First-principles data

The (110) surface plane of GeNi2Zn (space group Fm-3m) (slab: large) was studied in RPBE, where its adsorption energy of H by RPBE equals -0.25 eV, its adsorption energy of S by RPBE equals -1.17 eV and its adsorption energy of H less that of S by RPBE equals 0.92 eV.

trirhenium nonabromide (space group R-3m) was studied in r2SCAN+rVV10, where its formation energy equals -0.44 eV/atom. Experimentally, ReBr3 (phase not stated) has a formation enthalpy of -175.7 kJ/mol, or -0.4553 eV/atom (298 K).

Within r2SCAN, the (20-21) surface plane of Pd3Ti (space group P63/mmc) is found to have a work function of 4.65 eV.

AgCd3Te4 (space group I-42m) was studied in r2SCAN+rVV10, where its magnetic moment equals 0.00 μB/atom.

Within r2SCAN, an isolated Cu impurity in B2CoFe (space group Pmc21) is found to have a heat of solution of Cu of 0.40 eV, a heat of solution of Cu at saturation of 0.40 eV, a change of volume by one atom of Cu of 1.5 Å³ and an excess of the heat at saturation over that from the element of 0.00 eV.

S4Ti3 (space group P-3m1) was studied in r2SCAN+rVV10, where its shear modulus equals 41 GPa and its Young's modulus equals 100 GPa.

Within HSE06, P2Ru2Th (space group Pnma) is found to have a computed least direct gap of 0.67 eV and a computed band gap with spin-orbit coupling of 0.55 eV.

Within r2SCAN, SrCaCu4 (space group Imm2) is found to have a formation energy of -0.03 eV/atom.

Mg4O48P16TiV3 (space group P-1) was studied in r2SCAN+U, where its density equals 2.97 g/cm³ and its energy above competing phases equals 28 meV/atom.

Within a fit to the RPA's screening (on r2SCAN's bands), MgAlSbTe (space group P3m1) is found to have an inverse range of the screening of 1.10 Å⁻¹.

Within r2SCAN+rVV10, B2C4CsN (space group Amm2) is found to have a density of 3.08 g/cm³, an energy above competing phases of -7 meV/atom and a cohesive energy of 6.62 eV/atom.

Within HSE06, Ba5O15Ta4 (space group R-3m) is found to have a computed least direct gap of 4.43 eV, a density of 7.68 g/cm³ and an energy above competing phases of 43 meV/atom.

Within r2SCAN, the (110) surface plane of BaGaO6RaTa (space group F-43m) is found to have an ionization potential of 5.95 eV.

Within r2SCAN, N8Sc6U (space group Fm-3m) is found to have a shear modulus of 115 GPa and a Young's modulus of 284 GPa.

As5Ir7Se9Te2 (space group P1) was studied in G0W0@r2SCAN (with r2SCAN's spin-orbit coupling added), where its computed least direct gap by G0W0 with spin-orbit coupling equals 1.07 eV and its computed excess of the least direct gap over the band gap by G0W0 with spin-orbit coupling equals 0.17 eV.

CsOH (space group Pnna) was studied in HSE06, where its formation energy equals -1.25 eV/atom. Experiment gives CsOH (Cmcm) a formation enthalpy of -417 kJ/mol (298 K).

Within HSE06, Ba2MnO6Ti (space group R3m) is found to have a computed least direct gap of 3.64 eV.

The (100) surface plane of BeCu2SnTe4 (space group I-4) was studied in r2SCAN+rVV10, where its surface energy equals 0.64 J/m2.

Within r2SCAN, GdLaO5Si (space group P21/c) is found to have a magnetic moment of 0.00 μB/atom.

copper(I) arsenide (space group P63/mmc) was studied in r2SCAN+rVV10, where its density equals 8.71 g/cm³, its energy above competing phases equals 45 meV/atom, its cohesive energy equals 3.82 eV/atom and its states at Fermi level equals 0.24 per eV per atom. In the lab, Cu3As (domeykite, I-43d) shows a density of 8.05 g/cm³ (294 K).

Within r2SCAN, Cd7GeSiTe31Zn24 (space group R3m) is found to have a bulk modulus of 47 GPa.

orthorhombic perovskite sodium trifluorozincate (ion: F, by: vacancy, directions: 3) was studied in HSE06 (on a learned potential's structures, which DFT didn't relax again where its forces were small, with any size correction from that potential's own relaxations, and in HSE06's lattice), where its migration barrier for F by vacancies in all three directions, by HSE06 equals 0.28 eV.

PtSe4Yb5 (space group I4/m) was studied in HSE06, where its computed band gap equals 1.56 eV.

Within HSE06, O48Sr15TeTi16 (space group Fmm2) is found to have a density of 5.17 g/cm³ and an energy above competing phases of 37 meV/atom.

Within r2SCAN, the (021) surface of KNa11BiNb3O16 (space group Cm) is found to have a surface energy of 0.46 J/m2.

Within r2SCAN+U+rVV10, VWO5 (space group C2/m) is found to have a volume of 12.7 Å³/atom.

Within r2SCAN+rVV10, RbBiO3 (space group R-3) is found to have a formation energy of -1.31 eV/atom.

As2C6Sn2Ta2Ti7 (space group R-3m) was studied in r2SCAN, where its formation energy equals -0.84 eV/atom.

The (10-14) surface plane of Fe3N4Ti (space group R-3m) was studied in r2SCAN, where its surface energy equals 1.19 J/m2.

Within r2SCAN, Al3As3GaGe2Sb (space group R3m) is found to have a shear modulus of 43 GPa and a Young's modulus of 106 GPa.

CaO6Pb2Sr (space group Pmn21) was studied in HSE06, where its computed band gap equals 1.55 eV.

Within HSE06, SnGe6Si (space group R3m) is found to have a computed least direct gap of 0.29 eV and a computed band gap with spin-orbit coupling of 0.18 eV.